1. monoclinic hafnium oxide [No. 14], Si on the Hf site (SiHf), charge -1, C1 symmetry, atom: the defect's Si, with 3 O as neighbours: r²SCAN single-atom (Einstein) wavenumber (stiffest axis, with all other atoms held) 567 cm-1, single-atom (Einstein) wavenumber (middle axis, with all other atoms held) 493 cm-1, single-atom (Einstein) wavenumber (softest axis, with all other atoms held) 445 cm-1
2. hydrogen-terminated germanium (100)-(2×1) with one hydrogen atom at each end of every dimer, cell's unreacted Ge-H bonds (7, held in place) around the step Ge-H* + HfCl4 → Ge-Cl* + HfHCl3, slab model with a cell area of 1.3 nm²: PBEsol Born charges (remark: not checked against measurements; the product may have lower forms; rough, from few k-points) summed infrared intensity of their stretches (after the step, field normal to the surface) 138 km/mol